First-principles data

A (001) film of SrNi4P2 (about 9 Å thick (on the ordered crystal's own axes), with Ca for the outermost Sr) was studied in HSE06, where its work function φ equals 4.05 eV.